[DFT (PBEsol)] F₃InO₃Tl₂W [R3] (remark: doubtful: the cell and its end members may not have kept one structure): energy of mixing from Tl3WO3F3 and In3WO3F3 in the R3 structure = -0.652 meV/atom
[r²SCAN+D3(BJ)] Si4C3Ge [Pmn21]: volume = 12 Å³/atom
[r2SCAN meta-GGA] AgCl₃Cs [I4/mmm], point defect Rb_Cs, 1 out of 6 (remark: doubtful: the cell, or its vacuum, may be too small for this result): mean distance from the doped site to its 12 nearest neighbours = 3.626 Å
[HSE06 hybrid DFT] Mo₂ReTe₈V [Imm2]: calculated widest gap near the Fermi level = 0.900 eV, calculated gap between filled and empty levels = 0.900 eV
[HSE06 hybrid DFT] GaLa₂NiSi₂ [Imm2], (100) surface, film 4.1 angstroms in thickness: calculated band gap = 0.0 eV
[r2SCAN meta-GGA] NiRh₄ [Immm]: formation energy = 0.0 eV/atom
[r2SCAN meta-GGA] MgO₇Zn₆ [Imm2], neutral point defect V_Zn (site 2 of 3), 28-atom supercell: net spin moment of the cell = 2 μB, largest spin moment on one atom = 0.381 μB
[MACE-MPA-0 (machine-learned potential)] AuCu₃ [Pmmm], neutral point defect V_Cu (next to 2 Au and 10 Cu), 32-atom simulation cell, Au-rich chemical potentials: formation energy = 1.0 eV
[optB86b-vdW] FeMoNiPt, film, in (100) orientation,, around 7 Å in thickness: net magnetic moment = 0.4 μB/atom
[BEEF-vdW] GaGe₂Ni₈SiSr₄ [Pm] (remark: doubtful: it includes the strain energy of another functional's geometry): energy of mixing from Sr2Ni4GaGe and Sr2Ni4SiGe in the P21/m structure = -0.289 meV/atom
[MACE-MPA-0 (machine-learned potential)] Al₁₁LaPd [P1̄], neutral point defect Oᵢ, 26 atoms per supercell, pure elements as reference: formation energy = -4.2 eV
[r2SCAN meta-GGA] SrNiCu2 [R3m]: lattice constant a = 4.135 Å, lattice constant c = 15.44 Å, density = 5.958 g/cm³, mean distance to the nearest neighbour = 2.520 Å, shortest distance between two atoms = 2.399 Å
[r2SCAN meta-GGA] CSi₁₀Sn [Pm], neutral point defect Si_C, 72 atoms per supercell, pure elements as reference: formation energy = -1.6 eV
[HSE06 hybrid DFT] AlAs₃In₂ [P3̄m1]: calculated band gap = 0.0 eV
[DFT-LDA] PdSc₆Si₂ [P31m]: density of states within about 0.4 eV of the Fermi level = 1.350 states/eV per atom
[HSE06 hybrid DFT] Pd₆SiSn₂, film, in (101̄0) orientation,, film thickness ~12 Å, plane indexed on the ordered lattice: calculated band gap = 0.0 eV